[PET-OMat-S (machine-learned potential)] In6GaAs7 (R3m): shear modulus (Hill average) = 26.50 GPa, Young's modulus (Hill average) = 67.32 GPa, elastic constant C11 = 88.39 GPa, elastic constant C12 = 30.48 GPa, elastic constant C13 = 25.99 GPa, elastic constant C33 = 97.92 GPa
[DD-RSH-CAM] ordered LiIn0.5Al0.5Se2 (#121): calculated widest gap near the Fermi level = 3.137 eV, calculated gap between filled and empty levels = 3.137 eV
[GGA-PBEsol] GeBiTe3 (#12): volume = 30.0 Å³ per atom
[HSE12] MgCdS2 (Pna21), (010) surface, 4.1 Å film: calculated smallest direct gap = 4.336 eV
[rVV10] ordered MoVS3.5Te0.5 (#156), neutral missing molybdenum atom (Va_Mo) (6-fold site), 36-atom cell, from the pure elements: formation energy = 5.54 eV
[SCAN+rVV10] CaLa2O2(101) slab (#139), 12.0 Å film: work function = 2.21 eV
[HSE] AlGa4N3As2 (P1): density = 5.551 g/cm³, mean distance to the nearest neighbour = 2.049 Å, lattice constant a = 4.935 Å, lattice constant b = 5.962 Å, lattice constant c = 6.059 Å, mean distance from Al to its 2 nearest neighbours = 1.939 Å
[r²SCAN+SOC] Ti4AuC2As (P-6m2), (11-20) surface, 7.7 Å film (remark: doubtful: it includes the strain energy of another functional's geometry): surface energy = 2.03 J/m²
[DFT-LDA] Ta3GaN (#63): density of states within about 0.4 eV of the Fermi level = 0.411 states/eV per atom
[HISS] Ba2SrGaO (P4/mmm): density of states within about 0.4 eV of the Fermi level = 0.484 states/eV per atom, shear modulus (Hill average) = 23.74 GPa, Young's modulus (Hill average) = 58.72 GPa, elastic constant C11 = 62.05 GPa, elastic constant C12 = 12.35 GPa, elastic constant C13 = 29.86 GPa
[GAM] ZnMn3O7 (#148) (remark: not the ground state): largest spin moment on one atom = 3.070 μB
[HSE] Na2LaSbS4 (#10): formation energy = -1.35 eV per atom
[HISS] InGaN2, (100) film, about 8 Å thick ({11-20} on the underlying hexagonal axes): calculated band gap = 2.34 eV
[GGA-PBEsol] K3In2Br5(110) slab (#139), 13.0 Å film: surface energy = 0.09 J/m²
[HISS+SOC] ordered PbSnS1.5Se0.5(110) slab (#99), 8.8 Å film: ionization potential = 4.61 eV
[DFT-LDA] K2PtI4 (P4/mmm) (remark: doubtful: it includes the strain energy of another functional's geometry): formation energy = -1.16 eV per atom
[SOGGA11] wurtz-stannite Cu2CdSiS4, tantalum at the copper position (TaCu), 1 in 8 (remark: doubtful: the moment doesn't fit the electron count, so bands are partly filled on this k-mesh): net spin moment of the cell = 1.447 μB, largest spin moment on one atom = 0.560 μB
[SOGGA] Nb2Mn3Ge (P63/mmc), Ta substituting for Nb, 1 in 12: density of states within about 0.4 eV of the Fermi level = 1.065 states/eV per atom, spin polarisation near the Fermi level = 45.85 %, net spin moment of the cell = 18.19 μB, largest spin moment on one atom = 1.277 μB
[rMS-RPBEl] ordered SrPd2P1.5Sb0.5 (#115): density of states within about 0.4 eV of the Fermi level = 0.475 states/eV per atom
[GGA-PBEsol] Co2PdNi3(100) slab (#12), 8.2 Å film: net magnetic moment = 1.01 μB per atom
[HSE] rubidium silver bismuth chloride(100) slab (#87), 3.7 Å film: electron affinity = 5.11 eV
[r²SCAN] C15 TiCo2, chromium at the titanium position (CrTi), 1 in 8: lattice constant a = 6.677 Å, mean distance from the doped site to its 16 nearest neighbours = 2.783 Å, change in volume per atom = 4.579 %
[HSE] B2CS(110) slab (#122), 5.8 Å film: ionization potential = 5.72 eV
[r²SCAN] PbTe2 (Pa-3): calculated widest gap near the Fermi level = 0.460 eV, calculated gap between filled and empty levels = 0.460 eV
[HSE] Nb2Te3 (#11), neutral missing tellurium atom (VTe) (3-fold site), 30-atom cell: density of states within about 0.4 eV of the Fermi level = 0.376 states/eV per atom
[MACE-MPA-0 (machine-learned potential)] Zr6SnBi2(10-10) slab (#189), 20.0 Å film: surface energy = 1.06 J/m²
[AM05] ScTiMn4 (#216), neutral missing scandium atom (VSc), 24-atom cell, from the pure elements (remark: doubtful: it includes the strain energy of another functional's geometry): formation energy = 5.07 eV
[HSE] In2GeSTe2(11-20) slab (#156), 6.2 Å film: calculated band gap = 0.39 eV
[TM] Ir4CuNi3 (#42): density of states within about 0.4 eV of the Fermi level = 1.288 states/eV per atom
[GGA-PBEsol] L12 TaRh3, tungsten at the rhodium position (WRh), 1 in 24: density of states within about 0.4 eV of the Fermi level = 0.609 states/eV per atom
[DFT-LDA] Pt2NiIn4 (R-3m), (10-11) surface, 7.2 Å film: work function = 4.30 eV
[HSE] Sc2In3GaN6 (C2/m): calculated smallest direct gap = 1.699 eV